Task: estimate the DFT-r2SCAN result for a hydrogen interstitial defect (Hᵢ) in vanadium (space group Im-3m) (most favorable position, H 4-fold coordinated by V, with respect to H in gaseous H₂) (remark: run without spin, though r2SCAN would give the crystal moments).
Answer: solution energy (without zero-point energy) -0.46 eV and solution energy (with zero-point energy) -0.35 eV

Q: What does ωB97M-V/SMD//B3LYP-D4 give for the breaking of the Si-N bond by H₂F₃⁻(aq) in SiN_x modeled as the cluster Si(NH₂)₂F-NHSiH₃ (3 extra explicit H2O, [etchant] = 1 M, associative pathway) (remark: this method missed its lab check; probably overstates the barrier, as another protonated group would leave first; ωB97M-V's Si-N barriers are far below those from measured etch rates)?
A: The gas-phase electronic part of the Gibbs energy barrier at 25 °C is 40.3 kJ/mol, the continuum solvation part of the Gibbs energy barrier at 25 °C is 16.2 kJ/mol, the zero-point part of the Gibbs energy barrier at 25 °C is -9.9 kJ/mol, the thermal enthalpy part of the Gibbs energy barrier at 25 °C is 1.9 kJ/mol and the entropic (-TΔS) part of the Gibbs energy barrier at 25 °C is -5.9 kJ/mol.

Task: estimate the B2GP-PLYP-D3(BJ)//ωB97X-D3(BJ) result for the electron-induced heterolytic dissociation GaCl(AsH₃) → GaCl⁻ + AsH₃⁺ in the gas phase (remark: not checked against measurements).
Answer: thermochemical threshold energy at 0 K 9.64 eV

Q: What does transition-state theory on optB88-vdW//r²SCAN+rVV10 give for the reaction MoO2Cl2 → MoO2Cl* + Cl* at a full inhibitor layer of bis(dimethylamino)dimethylsilane (bound by SiMe2(NMe2)2 → SiC4H12N* + C2H6N*; 1.1 per nm²), less one molecule per cell, on clean (100)-oriented TiN surface (lateral cell area 1.78 nm², under 10 Pa of gas) (remark: not checked against measurements; its electronic state is in doubt; the product can fall back, so it assumes a further step that takes 1 s; with estimated vibrations)?
A: The log10 of the net rate per site in s⁻¹, ignoring competing reactions (250 °C) is -4.9, the log10 of the net rate per site in s⁻¹, ignoring competing reactions (400 °C) is -3.6 and the log10 of the net rate per site in s⁻¹, ignoring competing reactions (550 °C) is -2.7.

Q: What does r²SCAN+rVV10 give for the ligand transfer F* + SiHCl(CH3)2 → H* + SiFCl(CH3)2, which hands H to a top Ga atom (originally bonded to 3 F and 2 O) on surface-fluorinated β-Ga₂O₃(010), 11.6 F nm⁻² (1.37 nm² surface cell) (remark: the surface is metastable, as it has a lower form)?
A: The Bader charge of the reacting F atom at the transition state is -0.81 e, the Bader charge of the reacting Si atom at the transition state is 2.92 e and the Bader charge of the reacting H atom at the transition state is -0.48 e.

Task: estimate the r²SCAN with HSE06 band edges result for a manganese interstitial defect (Mnᵢ) in cubic gallium arsenide (remark: a lower state may be missing; spin-orbit coupling matters here, and is left out; less sure for a partly filled d or f shell).
Answer: transition level above valence band (+2/+1) 0.96 eV and transition level below conduction band (+2/+1) 0.39 eV

Task: estimate the LC-ωPBE-D3(BJ)/SMD//B3LYP-D4 result for the aqueous reaction H13FSi9 (SMILES F[Si]12[SiH2][SiH]3[SiH2][SiH]([SiH2][SiH]1[SiH2]3)[SiH2]2) + H2O → H15FOSi9 (SMILES O[Si]1(F)[SiH2][SiH]2[SiH2][SiH2][SiH2][SiH]([SiH2]2)[SiH2]1) (in pure water, 1 M undissociated molecules, continuum solvation only) (remark: checked against only a few measurements).
Answer: Gibbs energy of reaction at 25 °C -65.5 kJ/mol

Task: estimate the ωB97M-V//ωB97X-D3(BJ) result for gaseous Nb(NtBu)F (name: (tert-butylimido)fluoroniobium) (remark: not checked against measurements).
Answer: vertical ionization energy 7.03 eV and adiabatic ionization energy 6.82 eV

Q: What does binary-encounter-Bethe (BEB) theory on Hartree-Fock orbitals with an ωB97M-V threshold give for gaseous ZrOF2 (name: difluorooxozirconium) (remark: not checked against measurements; Hartree-Fock's electronic state may differ from DFT's)?
A: The peak total electron-impact ionization cross section is 7.29 Å² and the electron energy at the peak of the ionization cross section is 104 eV.

Task: estimate the ωB97M-V//ωB97X-D3(BJ) result for gaseous MoO2I⁻ (anion of: iododioxomolybdenum).
Answer: ground-state spin multiplicity 3

Q: What does HSE06 ΔSCF on r²SCAN+rVV10 geometries give for a C atom (bonded to 3 H and Al; C-Al 1.94 Å) of intact adsorbed AlMe2Cl on (101) surface of α-cristobalite SiO₂ with a single-silanol density of 4.9 nm⁻² (adsorbate coverage of 0.61 per nm²) (remark: its lab check passed, but had no case like this)?
A: The core-level C 1s binding energy (from the vacuum level of the adsorbate-free surface, calibrated to one measured line) is 288.80 eV.

Task: estimate the rev-vdW-DF2 result for one Zr atom on free-standing monolayer 1H-TaS2 with one S vacancy in the upper face (at the transition state for passing through).
Answer: height above the sheet's mid-plane 1.44 Å, Bader charge of Zr 1.74 e, Hirshfeld moment of Zr 0.00 μB, net spin moment 0 μB, shortest Zr-S distance 2.48 Å and shortest Zr-Ta distance 2.83 Å

Q: What does DFT-r2SCAN give for an O atom (bonded to 2 In, 1 Ga and 1 Zn; 2.88 Å from the defect) at interstitial H (charge +1; as a hydroxyl; nearest metals Zn at 2.4 Å, Ga at 2.5 Å, In at 2.6 Å, In at 2.7 Å and In at 2.7 Å) in amorphous In-Ga-Zn oxide (In:Ga:Zn = 2:1:1) (remark: such values missed their lab check; a learned potential made the glass; the sign means little, as η is near 1)?
A: The quadrupole coupling C_Q of ¹⁷O is 2.24 MHz and the field-gradient asymmetry η is 0.97.

Task: estimate the HISS result for interstitial Pt in 4H-SiC (space group P63mc) (net spin 0 μB at charge 0 and 1 μB at charge -1) (remark: such values missed their lab check).
Answer: relaxation energy (charge 0, from the geometry of charge -1) 0.86 eV, Huang Rhys factor (charge 0, from the geometry of charge -1) 27, effective phonon energy (charge 0, along the 0/-1 configuration coordinate) 30 meV, effective phonon energy (charge -1, along the 0/-1 configuration coordinate) 31 meV and emission width at 0 K (hole capture at charge -1) 0.39 eV

Task: estimate the r²SCAN ΔSCF result for a vacancy–carbon defect pair (VO–CO) in monoclinic hafnium oxide (space group P2₁/c) (charge -2, on the O site with 4 Hf at 2.14 to 2.25 Å, atom: O with 3 Hf at 1.99 to 2.16 Å, 2.6 Å from the defect) (remark: such values missed their lab check).
Answer: core-level O 1s binding-energy shift (relative to the same site in the perfect crystal) -0.81 eV, core-level O 1s binding-energy shift (relative to the mean over O's sites in the perfect crystal) -1.05 eV, initial-state part of the O 1s shift (relative to the same site in the perfect crystal) -0.70 eV and final-state (screening) part of the O 1s shift (relative to the same site in the perfect crystal) -0.11 eV

Q: What does transition-state theory on optB88-vdW//r²SCAN+rVV10 give for the reaction [C4H9O3P]H* + Hf(NMe2)4 → [C4H9O3P]Hf(NMe2)3* + HNMe2 (Hf(NMe2)4 = tetrakis(dimethylamido)hafnium) at a full inhibitor layer of butylphosphonic acid (bound by BuPO3H2 + OH* → PC4H10O3* + H2O; 5.4 per nm²) on a-Al₂O₃ slab with 7.2 surface OH per nm² (lateral cell area 1.11 nm², under 10 Pa of gas) (remark: not checked against measurements; from a constrained structure, not a true saddle; one patch of a glass that a learned potential made; the reference layer relaxed to a lower form; the slab has a lower form; the top may be a constrained point on the way into the layer; with estimated vibrations)?
A: The Arrhenius activation energy of the reaction from the adsorbed state (250 °C) is 1.01 eV, the log10 of the rate constant of the reaction from the adsorbed state in s⁻¹ (250 °C) is 0.2 and the log10 of the reaction probability per collision (250 °C) is -11.0.